Calculated properties

With transition-state theory on RPBE with PBEsol's prefactor, we obtain for a single Ti adatom at a close-packed step on the Rh(100) surface (remark: the same calculation in r2SCAN+rVV10 missed its lab check on barriers) an interlayer mass-transport rate per path, hopping mechanism, downward, at 25 °C of 1.7e-08 s⁻¹, an interlayer mass-transport rate per path, hopping mechanism, downward, at 100 °C of 0.00019 s⁻¹, an interlayer mass-transport rate per path, hopping mechanism, downward, at 250 °C of 7.8 s⁻¹ and an interlayer mass-transport rate per path, hopping mechanism, downward, at 400 °C of 2800 s⁻¹.